| Crystal | System | Method | Remark | Result |
|---|---|---|---|---|
| glassy TiSi$_{2}$O$_{6}$ | one He atom, at one cell's bottleneck, in a ring of 3 Ti, 4 Si and 7 O atoms, centred 2.07 Å from the nearest atom of the undisturbed glass, closest contact He to O 2.25 Å | r2SCAN on r2SCAN+rVV10 geometries | not checked against measurements; a learned potential made the glass | gas permeation barrier, taken as the maximum insertion energy along the easiest path through the glass with respect to the free gas 0.30 eV; bottleneck energy of the easiest diffusion path through the glass, relative to the most stable site 0.30 eV |
| SiN:H (Si-rich, amorphous, H content 13 at.%, model Si$_{52}$N$_{56}$H$_{16}$) | one Ar atom, at one cell's bottleneck, in a ring of 6 Si and 4 N atoms, centred 1.04 Å from the nearest atom of the undisturbed glass, closest contact Ar to Si 2.35 Å | PBE0-D3(BJ) on r2SCAN+rVV10 geometries | not checked against measurements; the glass is a bond-switching model; bonds of the glass change | gas permeation barrier, taken as the maximum insertion energy along the easiest path through the glass with respect to the free gas 7.24 eV; bottleneck energy of the easiest diffusion path through the glass, relative to the most stable site 7.43 eV |
| glassy GeSe | one He atom, closest guest–host pair He···Ge at 2.47 Å, in one cell's bottleneck centred 1.94 Å from the nearest atom of the glass without the guest | r2SCAN on r2SCAN+rVV10 geometries | not checked against measurements; a learned potential made the glass | gas permeation barrier, taken as the maximum insertion energy along the easiest path through the glass with respect to the free gas 0.74 eV; bottleneck energy of the easiest diffusion path through the glass, relative to the most stable site 0.51 eV |
| amorphous Hf2Si2O5N2 | one N2 molecule, at one cell's bottleneck, in a ring of 1 Hf, 5 Si, 4 N and 2 O atoms, centred 2.15 Å from the nearest atom of the undisturbed glass, closest contact N to O 2.32 Å | rev-vdW-DF2 on r2SCAN+rVV10 geometries | not checked against measurements; a learned potential made the glass; for the intact gas, which may also react with the glass | gas permeation barrier, taken as the maximum insertion energy along the easiest path through the glass with respect to the free gas 2.61 eV; bottleneck energy of the easiest diffusion path through the glass, relative to the most stable site 2.19 eV |
| glassy MgSiO$_{3}$ | one N2 molecule, closest guest–host pair N···Mg at 2.15 Å, in one cell's bottleneck centred 1.22 Å from the nearest atom of the glass without the guest | rev-vdW-DF2 on r2SCAN+rVV10 geometries | not checked against measurements; a learned potential made the glass; bonds of the glass change; counted from a lower form of the glass | gas permeation barrier, taken as the maximum insertion energy along the easiest path through the glass with respect to the free gas 3.00 eV; bottleneck energy of the easiest diffusion path through the glass, relative to the most stable site 3.17 eV |
| glassy As$_{2}$Se$_{3}$ | one NH3 molecule, closest guest–host pair H···Se at 2.31 Å, in one cell's bottleneck centred 1.48 Å from the nearest atom of the glass without the guest | r2SCAN on r2SCAN+rVV10 geometries | not checked against measurements; a learned potential made the glass; one of the path's saddles is unconfirmed, so the barrier may be too low; a lower path may be missing | gas permeation barrier, taken as the maximum insertion energy along the easiest path through the glass with respect to the free gas 0.82 eV; bottleneck energy of the easiest diffusion path through the glass, relative to the most stable site 1.12 eV |
| glassy CaMgSi$_{2}$O$_{6}$ | one Ar atom | rev-vdW-DF2 on r2SCAN+rVV10 geometries | not checked against measurements; a learned potential made the glass; in some cells a lower path may be missing, or the top is approximate, as no saddle converged | median E$_{a}$ for permeation (highest transition state on the easiest route through the glass vs. the free gas, n = 5 cells) 2.45 eV; median E$_{a}$ for diffusion (highest transition state on the easiest route through the glass vs. the most stable site, n = 5 cells) 2.52 eV |
| glassy GeO$_{2}$ | one NH3 molecule, at one cell's bottleneck, in a ring of 11 Ge and 11 O atoms, centred 2.21 Å from the nearest atom of the undisturbed glass, closest contact H to O 1.84 Å | r2SCAN+rVV10 | not checked against measurements; a learned potential made the glass; a lower path may be missing | gas permeation barrier, taken as the maximum insertion energy along the easiest path through the glass with respect to the free gas 0.16 eV; bottleneck energy of the easiest diffusion path through the glass, relative to the most stable site 1.39 eV; permeation-barrier zero-point correction ΔE$_{ZPE}$ 0.12 eV |